Simulation summary

Q: What does DFT (r2SCAN) give for Al2Ge2O7 (P2/m)?
A: The bulk modulus B0 is 214 GPa.

Task: estimate the DFT (r2SCAN) result for YCrO4F (C2/m).
Answer: bulk modulus B0 77 GPa

Task: estimate the r2SCAN+rVV10 result for samarium mercury tungsten oxide (SmHgW2O8) (P-1, No. 2).
Answer: bulk modulus B0 41 GPa

Q: What does DFT (r2SCAN) give for potassium uranium sulfide (KUS3) (Pnma, No. 62)?
A: The bulk modulus B0 is 25 GPa.